We ran HSE06 ΔSCF on r2SCAN+rVV10 geometries on a surface O atom (bonded to H and Si, and to Zn of the adsorbate; donating an H bond to O; level with the adsorbate-free surface's top heavy atom; one of 2 alike) beside intact adsorbed ZnCl2 on α-cristobalite SiO₂(101) surface with 4.9 single silanol groups per nm² (at a coverage of 0.61/nm²) (remark: its lab check passed, but had no case like this) and found that its O 1s core ionization energy (relative to the vacuum level of the surface with no adsorbate, calibrated using one experimental peak) is 539.22 eV and its O 1s CLS relative to the substrate component is 1.27 eV.

We ran HSE06 on r2SCAN+rVV10 geometries on polar orthorhombic (Pca21) Hf₀.₂₅Zr₀.₇₅O₂ with Ce on 6.25% of the cation sites (stress-free, single Zr₂₃Hf₇Ce₂O₆₄ special quasirandom structure, collective polarization reversal through the Pbcm intermediate with oxygen crossing the cation planes) (remark: not checked against measurements) and found that its energy barrier for polarization reversal is 169.7 meV per formula unit.

When a substitutional ruthenium impurity at the tantalum site in ferroelectric LiTaO₃ in R3c, No. 161 is calculated with r²SCAN, the nearest-neighbour Ru–O distance, charge state +3 is 1.80 angstrom, the Ru dopant offset from the lattice site at q = +3 is 0.08 angstrom, the nearest-neighbour Ru–O distance, charge state +2 is 1.80 angstrom, the Ru dopant offset from the lattice site at q = +2 is 0.05 angstrom, the nearest-neighbour Ru–O distance, charge state +1 is 1.85 angstrom and the Ru dopant offset from the lattice site at q = +1 is 0.04 angstrom.

When the (0001) I3 (T2) stacking fault in hexagonal GaAs (gallium arsenide) in P6₃mc, No. 186 (with a periodicity of 53 Å) is calculated with HSE06 on r2SCAN geometries (remark: a shift away from the gap comes only from the repetition; may be wrong, to judge by measurements), the computed band gap reduction is 0.000 eV, the valence band maximum relative to that of the perfect crystal is -0.009 eV and the ΔE_c relative to the perfect crystal (positive = higher in energy) is -0.009 eV.

When the reaction O-H* + GaMe3 → O-GaMe2* + CH4 (first ligand exchange) on hydroxylated monoclinic ZrO2(-111), with 2.3 terminal OH, 2.3 bridging OH and 2.3 H2O per nm² (slab model with a 1.33 nm² lateral cell) is calculated with RPBE//r2SCAN+rVV10 (remark: not checked against measurements; other bonds change too), the E_ads of the unreacted molecule (negative = bound) is 0.27 eV.

We ran scalar-relativistic LDA on an isolated neutral Sr–Xe atom pair (CM-frame energies, classical scattering off the repulsive wall of the lowest electronic state found) (remark: not checked against measurements) and found that its elastic momentum-transfer cross section Q_m at 100 eV is 6.11 Å², its elastic momentum-transfer cross section Q_m at 300 eV is 3.60 Å², its elastic momentum-transfer cross section Q_m at 1000 eV is 1.90 Å² and its elastic momentum-transfer cross section Q_m at 3000 eV is 1.00 Å².

When the gas-phase dissociative ionization e⁻ + InCl3(PMe3) → InCl3 + PMe3⁺ + 2 e⁻ is calculated with PBE0-D3(BJ)//ωB97X-D3(BJ) (remark: not checked against measurements), the E_th (thermochemical, 0 K) is 9.16 eV.

We ran r2SCAN+rVV10 on wurtzite Ga0.75Sc0.25N with Al on 25% of the cation sites (stress-free, one quasi-random Ga24Sc12Al12N48 cell) (remark: not checked against measurements) and found that its thickness-extensional coupling factor squared, k_t² is 9.7 %.

When the gas-phase dissociative ionization e⁻ + GeOI → GeI + O⁺ + 2 e⁻ is calculated with r2SCAN-D4//ωB97X-D3(BJ) (remark: not checked against measurements), the E_th (thermochemical, 0 K) is 18.07 eV.

When the appearance of Cl⁺ from gaseous WClBr₃ under electron impact (co-products: WBr₃ + 2 e⁻) is calculated with r2SCAN-D4//ωB97X-D3(BJ) (remark: not checked against measurements), the E_th (thermochemical, 0 K) is 17.11 eV.

We ran HSE06 on H interstitial near the Si₃N₄–Si(001) interface (d = 1.6 Å into Si from interface 2, 2-fold Si coordination for q = +1, 1-fold for q = -1) (remark: one site in one model; one charge is only metastable; this method missed its lab check; includes rebonding) and found that its charge transition level above the Si VBM for 0 → +1, at the fixed geometry of the initial charge state is 0.46 eV, its lattice relaxation energy following the vertical 0 → +1 transition is 0.78 eV and its ΔQ (+1/0) is 2.4 amu^½ Å.

We ran ωB97M(2)//PBE0-D3(BJ) on the gas-phase reaction RuCp(allyl)(CO) + NH3 → RuCp(NH2)(CO) + propene (remark: not checked against measurements; the barrier from the reactants' complex may be much higher) and found that its enthalpy of activation at 298 K (one step, relative to separated reactants) is 109.4 kJ/mol.

We ran optB88-vdW//rev-vdW-DF2 on the reaction Ir(acac)3(g) + 69/2 H2O2(g) → Ir(s) + 15 CO2(g) + 45 H2O(g) (acac: acetylacetonate) (remark: this method missed its lab check, putting depositions too far uphill) and found that its reaction energy (electronic) is -105.74 eV, its reaction free energy at 200 °C with each gas at 1 bar is -122.70 eV, its reaction free energy at 300 °C with each gas at 1 bar is -126.03 eV and its reaction free energy at 400 °C with each gas at 1 bar is -129.28 eV.

When a surface Hf atom (bonded to 5 O, and to Cl of the adsorbate; 0.8 Å below the adsorbate-free surface's top heavy atom; Hf-O 1.93 to 2.33 Å, Hf-adsorbate Cl 2.77 Å; one of 2 alike) beside reacted BCl3 (split into BCl2 (on Hf and O) and Cl (on Hf)) on bare monoclinic HfO2(001) (coverage 0.95 per nm²) is calculated with HSE06 ΔSCF on r2SCAN+rVV10 geometries (remark: its lab check passed, but had no case like this; the surface is metastable, as it has a lower form; other products may be lower; less sure for a transition metal in a compound), the Hf 4f7/2 CLS relative to the substrate component is 0.30 eV.

We ran r²SCAN on Cl_Sc at the Σ5 (310)[001] STGB in L1₂ Al₃Sc (substitutional at a Sc site 0.9 Å from the GB plane, one solute per 1.06 nm²) (remark: not checked against measurements; the solute relaxes over 1 Å off that site) and found that its segregation energy relative to a substitutional site in bulk Al₃Sc (negative = favorable segregation) is -1.49 eV.

When the step along [011] on the (100) surface of Rh in Fm-3m (unreconstructed, one layer high, from the vicinal (7 -1 1) surface with terraces 9.3 Å wide) is calculated with PBEsol (remark: the same calculation in r2SCAN+rVV10 missed its lab check), the formation energy per step-edge period is 224 meV and the formation energy per unit length of step edge is 83.8 meV/Å.

When a stack of α-In2Se3 (fourfold side down), α-In2Se3 (fourfold side down) and α-In2Se3 (fourfold side up) (bottom to top) in AbBcA CaAbC BaCcB stacking (stacking listed bottom to top, anions in uppercase) is calculated with r2SCAN+rVV10 (remark: not checked against measurements; rough, as the gap is nearly or fully closed), the VBM vs. upper vacuum level (at 0.30 of Γ→M) is -5.283 eV, the layer-resolved VBM weight (layer 1, numbered bottom to top) is 0.00 %, the layer-resolved VBM weight (layer 2, numbered bottom to top) is 60 %, the layer-resolved VBM weight (layer 3, numbered bottom to top) is 40 %, the vacuum-aligned CBM at the Gamma point (top-side vacuum reference) is -5.222 eV and the CBM weight on layer 1 from the bottom is 91 %.

When interstitial H in amorphous Ga-Zn oxide (Ga:Zn = 2:1) (168-atom sample no. 8, Fermi level at the conduction band minimum, against ½H2) is calculated with HSE06 (relaxed in HSE06) (remark: a learned potential made the glass; not checked against measurements), the minimum formation energy among the sites for charge +1 is -0.19 eV and the most-stable-site formation energy (charge -1, only hydridic H counted at -1) is -0.05 eV.

When Rh on Ga's site in InGaZnO4 in P2/m (Ga and Zn ordered in rows, charge +1, spin 1/2, about Cs symmetry, nucleus: Ga with 5 O at 1.85 to 2.19 Å, 3.4 Å from the atom with the most spin, mean of 2 alike) is calculated with HSE06, the ⁶⁹Ga quadrupole coupling constant is -13.3 MHz, the asymmetry parameter of the electric-field-gradient (EFG) tensor is 0.80, the net spin within the atom's Voronoi cell is 0.010 electrons, the spin-up minus spin-down s occupation in the atom's PAW sphere is 0.004 electrons, the p-orbital spin population in the atom's PAW sphere is 0.007 electrons and the integrated d spin density inside the atomic PAW sphere is 0.003 electrons.

We ran r2SCAN-D4//ωB97X-D3(BJ) on the gas-phase dissociative ionization e⁻ + Ru(cod) → Ru⁺ + cod + 2 e⁻ (cod: 1,5-cyclooctadiene) (remark: not checked against measurements; an atom's spin-orbit lowering may be too small) and found that its E_th (thermochemical, 0 K) is 10.81 eV.

We ran PBEsol in Quantum ESPRESSO on r2SCAN+rVV10 geometries on a parallel-plate capacitor of wurtzite-type AlN(0001) with both Pd(111) plates grounded (single-domain film of 8 cation layers, abrupt interfaces, fcc-Pd coherently strained to the film) (remark: not checked against measurements) and found that its through-thickness electric field in the film (positive along P, negative against it) is -2.0 MV/cm.

When an isolated pair of neutral B atoms (lowest electronic state found, head-on collision, by centre-of-mass energy) is calculated with scalar-relativistic ωB97M-V (remark: not checked against measurements), the minimum interatomic separation R_min in a collision at 1 eV is 1.161 angstrom, the minimum interatomic separation R_min in a collision at 3 eV is 1.101 angstrom, the minimum interatomic separation R_min in a collision at 10 eV is 0.957 angstrom, the minimum interatomic separation R_min in a collision at 30 eV is 0.730 angstrom, the minimum interatomic separation R_min in a collision at 100 eV is 0.4663 angstrom and the minimum interatomic separation R_min in a collision at 300 eV is 0.2989 angstrom.

We ran r²SCAN on the Σ19 (331)[1-10] symmetric tilt grain boundary in bcc Ta (remark: not checked against measurements) and found that its bulk cleavage energy on the grain boundary planes is 5.61 J m⁻².

When the reaction 3 Mo(N(CH3)2)4(g) + 1/2 Si2Cl6(g) → Mo3Si(s) + 12 CH3NCH2(g) + 9/2 H2(g) + 3 HCl(g) is calculated with RPBE//rev-vdW-DF2 (remark: this method missed its lab check, putting depositions too far uphill), the reaction energy (electronic) is 7.79 eV, the reaction free energy at 200 °C with each gas at 1 bar is -5.47 eV, the reaction free energy at 300 °C with each gas at 1 bar is -7.81 eV and the reaction free energy at 400 °C with each gas at 1 bar is -10.15 eV.